Computed values

MgGe2 (R-3m, no. 166) by r2SCAN -> bulk modulus B 60 GPa